First-principles data

crystal  symmetry  method  heat of formation [eV atom⁻¹]
HgZn4SSe4  R3m  r2SCAN meta-GGA  -0.72